Simulation summary

* Sn2CdAs2(11-20) slab in #166, d_slab = 4.0 Å: r²SCAN density of states within about 0.2 eV of the Fermi energy 0.419 states/eV per atom
* cubic perovskite MoBaO3, Br-for-O substitution (BrO), 1 of 24 replaced: r²SCAN (remark: doubtful: the cell's symmetry or starting geometry may have kept it from a lower structure) average bond length at the dopant site (2 nearest neighbors) 2.367 Å, volume change per atom 4.423 %
* Ni6PdW in #123, Co-for-Pd substitution (CoPd), 1 of 4 replaced: r²SCAN density of states within about 0.4 eV of the Fermi energy 0.863 states/eV per atom, spin polarisation near the Fermi level -26.29 %, net spin magnetisation per cell 5.294 μB, maximum local spin moment 2.256 μB
* Cd2STe in I-42d: N12-SX calculated E_gap 1.6 eV
* Ga6In2P7As in #8, neutral vacancy on the P sublattice (VP) (site 5 of 5), 32-atom supercell, referenced to the pure elements: r²SCAN formation enthalpy 3.1 eV
* Cr2Sc2CSi2 in #12: r²SCAN bulk modulus B 156 GPa
* ZnAl2Se2S2 in P-42m: SevenNet-l3i5 (machine-learned potential) Voigt–Reuss–Hill shear modulus 26.11 GPa, aggregate Young's modulus Y (VRH) 66.18 GPa, elastic modulus C11 70.93 GPa, elastic modulus C12 41.47 GPa, elastic modulus C13 34.30 GPa, elastic modulus C33 65.59 GPa
* Mg2CdZn2Te5 in I-4m2: r²SCAN directional harmonic mean hole mass ⟨1/m_h*⟩⁻¹ 0.354 m_e